GeSiS₄(110) slab (I4̄, tetragonal) by the study of adsorption in HSE06+D4 (starting from r2SCAN's structures) -> ΔE_ads(CO) at the HSE06-D4 level -0.43 eV
Ag₃AsSe₄(010) slab (Pmn2₁, orthorhombic) by the study of adsorption in HSE06+D4 (starting from r2SCAN+rVV10's structures) -> ΔE_ads(CO) at the HSE06-D4 level -0.31 eV
NbP(112) slab (I4₁md, tetragonal), slab: large by the study of adsorption in HSE06+D4 (starting from r2SCAN+rVV10's structures) -> ΔE_ads(CO) at the HSE06-D4 level -2.07 eV
Na₈SnSb₄(111) slab (Fd3̄m, cubic) by the study of adsorption in HSE06+D4 (starting from r2SCAN+rVV10's structures) -> ΔE_ads(CO) at the HSE06-D4 level -0.27 eV
L12 ScPt₃(111) slab by the study of adsorption in HSE06+D4 (starting from r2SCAN's structures) -> ΔE_ads(CO) at the HSE06-D4 level -2.26 eV
Ag₂MgGeS₄(110) slab (I4̄, tetragonal) by the study of adsorption in HSE06+D4 (starting from r2SCAN+rVV10's structures) -> ΔE_ads(CO) at the HSE06-D4 level -0.79 eV
AgMg₂GaS₄(102) slab (I4̄2m, tetragonal) by the study of adsorption in HSE06+D4 (starting from r2SCAN's structures) -> ΔE_ads(CO) at the HSE06-D4 level -0.59 eV
SbSiTe₃(0001) slab (R3̄, rhombohedral) by the study of adsorption in HSE06+D4 (starting from r2SCAN+rVV10's structures) -> ΔE_ads(CO) at the HSE06-D4 level -0.11 eV
CaFeF₅(001) slab (P2₁/c, monoclinic), slab: large by the study of adsorption in HSE06+D4 (starting from r2SCAN's structures) -> ΔE_ads(CO) at the HSE06-D4 level -0.44 eV
MgCd₂ZnTe₄(110) slab (I4̄, tetragonal) by the study of adsorption in HSE06+D4 (starting from r2SCAN's structures) -> ΔE_ads(CO) at the HSE06-D4 level -0.50 eV
Rb3TlAu6Se5 (P-62c), (10-12) surface, slab: large by the study of adsorption in HSE06+D4 (starting from r2SCAN+rVV10's structures) -> ΔE_ads(CO) at the HSE06-D4 level -0.18 eV
HoAgTe₂(001) slab (P4̄2₁m, tetragonal) by the study of adsorption in HSE06+D4 (starting from r2SCAN's structures) -> ΔE_ads(CO) at the HSE06-D4 level -0.61 eV
Ga2GeTe (I-42d), (110) surface by the study of adsorption in HSE06+D4 (starting from r2SCAN's structures) -> ΔE_ads(CO) at the HSE06-D4 level -0.37 eV
La₃BeAlS₇(101̄0) slab (P6₃, hexagonal) by the study of adsorption in HSE06+D4 (starting from r2SCAN's structures) -> ΔE_ads(CO) at the HSE06-D4 level -0.63 eV
NaErP2S6 (P-31c), (0001) surface, slab: large by the study of adsorption in HSE06+D4 (starting from r2SCAN+rVV10's structures) -> ΔE_ads(CO) at the HSE06-D4 level -0.10 eV
MoGaGe (P3212), (0001) surface by the study of adsorption in HSE06+D4 (starting from r2SCAN's structures) -> ΔE_ads(CO) at the HSE06-D4 level -2.38 eV
Tl₂SiS₃(010) slab (P1̄, triclinic) by the study of adsorption in HSE06+D4 (starting from r2SCAN+rVV10's structures) -> ΔE_ads(CO) at the HSE06-D4 level -0.20 eV
CaHf₂Ir₃(110) slab (P4/mmm, tetragonal) by the study of adsorption in HSE06+D4 (starting from r2SCAN's structures) -> ΔE_ads(CO) at the HSE06-D4 level -2.776 eV
K₂U₃Te₄O₁₈(100) slab (P1̄, triclinic) by the study of adsorption in HSE06+D4 (starting from r2SCAN's structures) -> ΔE_ads(CO) at the HSE06-D4 level -0.26 eV
TiGe₂O₆(110) slab (C2/c, monoclinic) by the study of adsorption in HSE06+D4 (starting from r2SCAN's structures) -> ΔE_ads(CO) at the HSE06-D4 level -0.26 eV
Li₂InAlTe₄(110) slab (I4̄, tetragonal) by the study of adsorption in HSE06+D4 (starting from r2SCAN's structures) -> ΔE_ads(CO) at the HSE06-D4 level -0.51 eV
AlGeSe₃(0001) slab (P3̄1m, trigonal) by the study of adsorption in HSE06+D4 (starting from r2SCAN+rVV10's structures) -> ΔE_ads(CO) at the HSE06-D4 level -0.14 eV
Ag₂SnTe₂Se(100) slab (Cmc2₁, orthorhombic) by the study of adsorption in HSE06+D4 (starting from r2SCAN+rVV10's structures) -> ΔE_ads(CO) at the HSE06-D4 level -0.21 eV
Cs2Ag2ZrTe4 (C222), (010) surface by the study of adsorption in HSE06+D4 (starting from r2SCAN's structures) -> ΔE_ads(CO) at the HSE06-D4 level -0.35 eV
Sn3Se4 (Pbam), (110) surface, slab: large by the study of adsorption in HSE06+D4 (starting from r2SCAN's structures) -> ΔE_ads(CO) at the HSE06-D4 level -0.15 eV
Ag₂MgSiSeS₃(010) slab (Cm, monoclinic) by the study of adsorption in HSE06+D4 (starting from r2SCAN's structures) -> ΔE_ads(CO) at the HSE06-D4 level -0.69 eV
Rh₂Pd₁₃(1̄13) slab (P1̄, triclinic) by the study of adsorption in HSE06+D4 (starting from r2SCAN's structures) -> ΔE_ads(CO) at the HSE06-D4 level -2.18 eV
Cs2NaMoCl6 double perovskite (Fm-3m), (111) surface by the study of adsorption in HSE06+D4 (starting from r2SCAN's structures) -> ΔE_ads(CO) at the HSE06-D4 level -0.24 eV
MoGe2 (P6222), (0001) surface by the study of adsorption in HSE06+D4 (starting from r2SCAN's structures) -> ΔE_ads(CO) at the HSE06-D4 level -2.27 eV
SrZrP₂(101̄4) slab (R3̄m, rhombohedral) by the study of adsorption in HSE06+D4 (starting from r2SCAN's structures) -> ΔE_ads(CO) at the HSE06-D4 level -0.79 eV
Cs4Mn3Cl10 (I4/mmm), (001) surface by the study of adsorption in HSE06+D4 (starting from r2SCAN's structures) -> ΔE_ads(CO) at the HSE06-D4 level -0.14 eV
CsAgO(110) slab (I4/mmm, tetragonal) by the study of adsorption in HSE06+D4 (starting from r2SCAN's structures) -> ΔE_ads(CO) at the HSE06-D4 level -1.80 eV